First-principles data

At the DFT (PBEsol) level, the band of the bend of OH bonded to Hf and Si (one mode per cell) at the reacting site before the step O-HfCl3* + HCOOH → O-HfCl2(O2CH)* + HCl (earlier: HfCl4 binds at O-H and loses Cl as HCl) on alpha-cristobalite SiO2 (101) surface carrying 4.9 × 10¹⁴ single silanols/cm² (1.6 nm² supercell) (remark: such values missed their lab check in r2SCAN+rVV10) shows a harmonic vibrational frequency of 1152 1/cm.